First-principles data

At the r2SCAN+rVV10 level, antimony cluster containing 2 atoms, supported on copper(100) (lowest flat-lying form) shows a shortest Sb-Sb distance within the cluster of 2.92 Å, a shortest distance to a surface Cu atom of 2.55 Å, a net Bader charge on the cluster of 0.05 e, a net Hirshfeld spin moment on the cluster of 0.0 μB and an adhesion energy against the free cluster frozen in this shape (positive if bound) of 5.65 eV.